Calculated properties

formula & symmetry & case & method & remark & result \\
\hline
bimolecular gas-phase exchange CrO$_{2}$Cl$_{2}$ + SiH$_{2}$Cl$_{2}$ → CrH(O)$_{2}$Cl + SiHCl$_{3}$ & - & - & PW6B95-D3(BJ)//ωB97X-D3(BJ) & not checked against measurements & ΔH‡ (298 K, singlet path, vs. separated reactants) 94.0 kJ mol⁻¹ \\
tetragonal elemental tin (Sn) & I4$_{1}$/amd & A5 (β-Sn) structure, shear system (110)[001], other stress components free to relax & RPBE & the same calculation in r2SCAN missed its lab check; so low a stress is rough, and there may be a later peak; in r2SCAN an instability sets in before the peak & theoretical shear strength at the first true-stress peak 1.30 GPa \\
clean α-Al$_{2}$O$_{3}$(0001) & - & reaction Al* + 3 HCl(g) + en(g) → Al vacancy holding 3 H + AlCl3(en)(g) (en = ethylenediamine) at a top Al atom (originally bonded to 3 O), 1.37 nm² slab cell & r²SCAN+rVV10 & not checked against measurements & overall reaction energy per atom removed -3.45 eV \\
cobalt substituting for scandium at the coincidence interface of Al$_{3}$Sc(111) with two graphene layers & - & 0.87 nm² per solute atom, 3:16 coincidence of surface unit cells, 30° in-plane rotation, strain in graphene of 1.8% and 1.8% & rev-vdW-DF2 & not checked against measurements; an idealized interface, with no sites tried inside the graphene & segregation energy at the most stable site, relative to a substitutional site in bulk Al$_{3}$Sc (negative = favorable segregation) -0.49 eV \\
amorphous In-Ga-Zn-O (In:Ga:Zn = 1:4:1) & - & Ga atom (bonded to 4 O; 3.96 Å from the defect) at an O vacancy (charge 0; the missing O was bonded to 2 Ga and 1 Zn; nearest metals Ga at 1.5 Å, Ga at 1.6 Å, Zn at 2.7 Å, Ga at 3.0 Å and Ga at 3.5 Å) & r2SCAN & such values missed their lab check; a learned potential made the glass & C_Q(⁷¹Ga) 15.6 MHz; electric-field-gradient (EFG) asymmetry η 0.70 \\
amorphous InGaZnO$_{4}$ surface model (OH coverage = 6.9 nm⁻²) & - & band of the Mo-O stretch of O bonded to Ga and Mo (mixed with the Ga-O stretch of O bonded to Ga and Mo; one mode per cell) at the reacting site after the step O-H* + MoO2Cl2 → O-MoO2Cl* + HCl, 1.2 nm² per periodic cell & PBEsol & such values missed their lab check in r2SCAN+rVV10; one small patch, and a learned potential made the glass; the product may have lower forms & harmonic frequency 819 1/cm \\
a single Co adatom on Cu(111) with Ta in a quarter of its top layer & - & - & RPBE & the same calculation in r2SCAN+rVV10 missed its lab check on metal adatoms; the adatom is metastable, as it's lower once it enters or rearranges the surface; functionals disagree on its spin; the added element's arrangement is assumed & adatom adsorption energy, E$_{ads}$ = E(slab+atom) − E(slab) − E(atom) -3.291 eV \\
amorphous In-Ga-Zn oxide (In:Ga:Zn = 2:3:1) & - & metal with a share of the trapped electrons at an O vacancy holding one H (charge -1; with two electrons trapped on metals) & LAK ΔSCF on r²SCAN geometries & not checked against measurements; a learned potential made the glass; some sites may ionize in a larger cell; some sites aren't minima in HSE06; some sites include a lasting rearrangement of the glass; most sites are probably less stable than at charge +1 & Ga 2p binding energy shift scatter (1σ, 24 sites where the selected atom is Ga) 0.29 eV; In 3d binding energy shift scatter (1σ, 26 sites where the selected atom is In) 0.27 eV \\
formation of CH$_{3}$CH(CH$_{2}$)OH* and H* from CH$_{3}$CH(CH$_{3}$)OH* on the Ru(0001) slab with Cp preadsorbed at a surface density of 1.9 nm⁻² & - & slab cell with a surface area of 1.59 nm² & r²SCAN+rVV10//rev-vdW-DF2 & the same calculation in rev-vdW-DF2 missed its lab check on clean surfaces' barriers; the clean surface's cell may differ in width & transition-state destabilization relative to the clean surface, both energies referenced to the gas (positive = less stable) 0.32 eV \\
Co at the Σ3(111)[1$\bar{1}$0] symmetric tilt CTB of fcc Rh & - & substitutional (Rh replaced), solute loading 5.33 atoms per nm² & r2SCAN & - & d$_{min}$(Co-Rh) 2.64 angstrom; Bader partial charge on the Co solute 0.46 e; expansion normal to the boundary relative to the clean boundary -0.07 angstrom; Co impurity moment 2.17 μB \\
hexagonal zirconium boride (ZrB$_{2}$) & P6/mmm & Zn$_{\mathrm{i}}$ & PBEsol on r²SCAN geometries & not checked against measurements; may not be converged with the cell's size; it pushes an atom of B off its site & dissolution energy of Zn, referenced to bulk Zn 7.60 eV \\
gaseous WHEt5⁻ & - & doublet, rearranged, anion of: pentaethylhydridotungsten & ωB97X-D3(BJ) & - & q$_{Hirshfeld}$(W) 0.42 e; Hirshfeld spin population on the W atom 0.84 \\
monoclinic hafnium(IV) oxide & P2$_{1}$/c & nearest-neighbor Cu$_{\mathrm{i}}$–Sn$_{\mathrm{Hf}}$ pair, charge state -1 & r2SCAN & such values missed their lab check & initial-state chemical shift of the oxygen 1s binding energy, referenced to the perfect host, for the atom with the 3rd highest value among 3 distinct kinds located 2.1 Å from the centre of the defect -0.54 eV; oxygen 1s initial-state chemical shift in binding energy, referenced to the perfect lattice, for the atom with the 2nd highest value among 3 distinct kinds lying 2.1 Å from the centre of the defect -0.42 eV; initial-state O 1s ΔBE referenced to the defect-free host (1 atom, distance to defect center 2.1 Å, algebraic maximum over 3 nonequivalent sites at that distance) -0.36 eV; initial-state O 1s BE shift vs. pristine bulk (one atom, 2.5 Å from defect center) -0.79 eV; initial-state O 1s BE shift vs. pristine bulk (one atom at 2.9 Å from the defect center, lower-valued of 2 distinct environments there) 0.40 eV; initial-state O 1s core-level shift (CLS, binding-energy scale) from pristine bulk for one atom in the shell 2.9 Å from the defect center, higher in value of the shell's 2 site classes 0.50 eV \\
Ge(100)-(2×1), with one H on each dimer atom & - & F atom (bonded to Ge of the surface; accepting an H bond from F) of reacted F2 (split into HF (with H from the slab, with no bond to the surface) and F (on Ge)), coverage 0.78 per nm² & PBEsol ΔSCF on r²SCAN+rVV10 geometries & not checked against measurements; other products may be lower & F 1s core-level shift (CLS) from F bonded to F in the free F$_{2}$ molecule -7.47 eV \\
gaseous PdCpH & - & name: (cyclopentadienyl)hydridopalladium & CCSD(T)//ωB97X-D3(BJ) & not checked against measurements & VIE 7.69 eV; adiabatic ionisation energy to the rearranged cation 6.59 eV; EA (vertical) 1.05 eV; adiabatic EA 1.47 eV \\
hafnium zirconate (HfZrO$_{4}$) & Pc & nearest-neighbor Mg$_{\mathrm{Hf}}$–C$_{\mathrm{O}}$ pair, ordered alloy, lowest-energy configuration for each charge state & DD-r²SCAN & not checked against measurements & charge-state -1 relaxation volume, Fermi level pinned to the valence band edge 5.7 Å³; V$_{rel}$ (q = -1, E$_{F}$ = CBM) 3.6 Å³ \\
CH$_{3}$N(CH$_{3}$)CH$_{2}$CHNCH* on Al-terminated NiAl(100) & - & - & optB88-vdW//rev-vdW-DF2 & the same calculation in rev-vdW-DF2 missed its lab check & ΔE$_{form}$ with CH$_{4}$, NH$_{3}$ and H$_{2}$ gases as the energy reference 3.29 eV \\
interfacial diffusion of Mg at the Cu(111)/Ti(0001) coincidence interface & - & 4:3 surface unit cells, twist angle 30°, in-plane strain in Ti of -0.6% and -0.6% & RPBE & the same calculation in r2SCAN missed its lab check; an idealized interface & total activation energy for diffusion along [$\bar{1}$01] 1.39 eV; total activation energy for diffusion along [1$\bar{2}$1] 1.39 eV \\
(010) surface of α-MoO$_{3}$ with 5.4 HF per nm² adsorbed on the clean surface & - & 1.29 nm² slab cell & r²SCAN+rVV10 & a rebuilt layer, which a real surface needn't reach; the slab may be too thin & avg. Bader partial charge prior to modification, surface O binding 1 added H -1.13 e; mean Bader charge of surface O bonded to 1 added H, after modification -1.18 e; starting mean length of the surviving O–Mo back bonds at surface O to which 1 added H will be bonded 1.939 angstrom; mean interatomic distance along intact O–Mo back bonds in the modified surface, for surface O binding 1 added H 1.962 angstrom \\
In-Ga-O in the amorphous phase (In:Ga at. ratio 1:1) & - & Ga atom (neighbours O at 1.83, 1.83 and 1.86 Å; H at 1.56 Å; nearest metal Ga at 3.13 Å; 1.56 Å from the defect) at an O vacancy holding one H (charge +1; as H on metal; the missing O was bonded to 2 In and 2 Ga; nearest metals Ga at 1.6 Å, In at 2.2 Å, In at 2.3 Å, Ga at 2.6 Å and Ga at 3.6 Å) & LAK on r²SCAN geometries & such values missed their lab check; a learned potential made the glass & C_Q(⁷¹Ga) -12.4 MHz; electric-field-gradient (EFG) asymmetry η 0.57 \\
In-Ga-O in the amorphous phase (In:Ga at. ratio 1:5) & - & Ga atom (bonded to 5 O; 3.41 Å from the defect) at interstitial H (charge -1; as a hydroxyl; nearest metals In at 2.5 Å, Ga at 2.6 Å, Ga at 2.6 Å, In at 3.0 Å and Ga at 3.2 Å) & r2SCAN & not checked against measurements; a learned potential made the glass; metals trap two of the electrons, and in HSE06 such forms are almost never as stable as charge +1; without the cell's charged background, about 0.2 eV higher per unit of positive charge; with the core hole its sign may differ & initial-state contribution to the Ga 1s binding energy shift from the average over Ga atoms in the defect-free film 0.04 eV; Ga 1s binding energy shift without final-state effects, relative to the same atom in the absence of the defect -0.13 eV \\
cubic Cd1 Mg3 Te4 & P$\bar{4}$3m & Cu$_{\mathrm{Mg}}$, ordered alloy, at the chemical-potential limit that minimizes the defect formation energy, μ_Cu = -0.07 eV and μ_Mg = -1.96 eV referenced to the elements & r²SCAN+rVV10 with HSE06 band edges & not checked against measurements & E$_{form}$ at the VBM (q = +1) 0.66 eV; E$_{form}$ at the VBM (q = 0) 0.96 eV; E$_{form}$ at the VBM (q = -1) 1.89 eV; defect formation energy with E$_{F}$ halfway between the VBM and CBM 0.51 eV \\
In-Ga-O in the amorphous phase (In:Ga at. ratio 3:1) & - & O atom (bonded to 4 In; 3.62 Å from the defect) at an O vacancy holding one H (charge -1; as H on metal; the missing O was bonded to 4 In; nearest metals In at 1.7 Å, In at 2.3 Å, In at 2.4 Å, In at 2.7 Å and In at 3.2 Å) & r2SCAN & such values missed their lab check; a learned potential made the glass; it may ionize in a larger cell; metals trap two of the electrons, and in HSE06 such forms are almost never as stable as charge +1 & C_Q(¹⁷O) 2.71 MHz; electric-field-gradient (EFG) asymmetry η 0.29 \\
amorphous In-Ga-Zn-O (In:Ga:Zn = 1:3:2) & - & O atom (bonded to 1 In and 2 Ga; 3.31 Å from the defect) at interstitial H (charge -1; as a hydroxyl; nearest metals Zn at 2.7 Å, Ga at 2.7 Å, Ga at 2.9 Å, In at 2.9 Å and Ga at 3.2 Å) & LAK on r²SCAN geometries & such values missed their lab check; a learned potential made the glass; metals trap two of the electrons, and in HSE06 such forms are almost never as stable as charge +1 & C_Q(¹⁷O) 4.77 MHz \\